DFT results

| Formula | Functional | Remark | ΔrH(298 K) [eV] |
|---|---|---|---|
| deposition of solid Mo from gaseous Mo(C6H6)2 and CH3CH(CH3)OH by Mo(C6H6)2 + 6 CH3CH(CH3)OH → Mo + 6 CH3C(CH3)O + 6 C2H4, with all other species gaseous | ωB97M-V with measured sublimation enthalpies | this method missed its lab check | 2.98 |
| conversion of one Ru(PF3)5(g) with 10 NH3(g) to Ru(s), releasing 5 N2(g), 5 PH3(g) and 15 HF(g) | ωB97M-V with measured sublimation enthalpies | this method missed its lab check | 15.45 |